formula	case	method	remark	initial-state In 3d binding-energy shift caused by the defect (one atom 3.1 Å from the defect's centre) [eV]	initial-state Ga 2p binding-energy shift caused by the defect (one atom 3.3 Å from the defect's centre) [eV]	initial-state O 1s binding-energy shift caused by the defect (one atom 3.3 Å from the defect's centre) [eV]	initial-state Si 2p binding-energy shift caused by the defect (one atom 3.3 Å from the defect's centre) [eV]	initial-state Zn 2p binding-energy shift caused by the defect (one atom 3.4 Å from the defect's centre) [eV]	initial-state O 1s binding-energy shift caused by the defect (one atom 3.6 Å from the defect's centre) [eV]
a-SiO2/a-InGaZnO4 stack	O vacancy with added H and F (charge +2; 2.9 Å into the amorphous InGaZnO4 from the interface; nearest its centre are Zn at 0.9 Å, F at 1.5 Å and O at 1.7 Å) in a stack	PBEsol on HSE06 geometries	atoms' shifts narrowly missed their lab check; one small model of the interface; includes a wider rearrangement of the stack	0.48	0.72	0.60	0.12	0.60	0.48